Calculated properties

With DD-r2SCANH, we obtain for Ca2Al2O5 (Ima2) a theoretical band gap of 6.96 eV.
With HSE06+D3(BJ), we obtain for AlGaTe2 (Cm) a theoretical band gap of 1.81 eV.